{"compound": "NbTiHfN3", "space_group": "I4mm, No. 107", "system": "ε_[110] = +0.5%, uniaxial", "method": "SevenNet-l3i5 (machine-learned potential)", "atomic volume [Å³ per atom]": 10.9}